Q: What does DFT-r2SCAN give for IGZO(110) surface (space group Cmcm, orthorhombic) (terminated by ZnGa over O)?
A: The surface energy is 0.92 J/m2.

Task: estimate the DFT-r2SCAN result for the (01-12) surface of BaMgAu2Zn2 (space group P-3m1) (ending in Au over BaMgZn2).
Answer: surface energy 0.74 J/m2

Q: What does DFT-r2SCAN give for palladium(II) disulfate(100) surface (space group P21/c, monoclinic) (terminated by Pd over half a plane of O and O)?
A: The surface energy is 0.35 J/m2.

Task: estimate the DFT-r2SCAN result for K3NpO4(OH)2·2H2O(010) surface (space group P21/c, monoclinic) (terminated by H over KO).
Answer: surface energy 0.26 J/m2